Calculations on the reaction [C2H3O2]* + Ru(C6H6)(chd) → [C2H3O2]Ru(C6H6)* + chd (Ru(C6H6)(chd) = (benzene)(1,3-cyclohexadiene)ruthenium) at a full inhibitor layer of acetic acid (bound by AcOH + OH* → C2H3O2* + H2O; 0.7 per nm²) on methylated amorphous SiO2 with 2.8 × 10¹⁴ Si-CH3/cm² and 1.4 × 10¹⁴ OH/cm² (SiOCH model) (supercell area of 1.45 nm²) with optB88-vdW//r2SCAN+rVV10 (remark: not checked against measurements; from a constrained structure, not a true saddle; one patch of a glass that a learned potential made; the products lie above the transition state; the slab may have a lower form) yield a transition-state energy relative to the separated reactants of 2.09 eV.